compound	case	theory	smallest bond length between Al of the adsorbate and Cu of the surface [angstrom]	shortest Al(adsorbate)–Al(surface) bond length [angstrom]	smallest bond length between O of the adsorbate and Al of the surface [angstrom]	smallest bond length between C of the adsorbate and Al of the surface [angstrom]	smallest bond length between H of the adsorbate and Al of the surface [angstrom]	maximum C-C bond length within the adsorbate [angstrom]
AlH2(acac) adsorbed on Al/Cu-terminated η2-CuAl(001) (axes b < c < a)	acac: acetylacetonate	rev-vdW-DF2	2.77	2.80	1.81	2.17	1.66	1.52